DFT results

P2_1/c ZrO2 (110) covered by P6_3/mmc Ru (10-11) by r2SCAN+rVV10 => shortest interatomic distance across the interface 2.03 Å, interface dipole 1.43 eV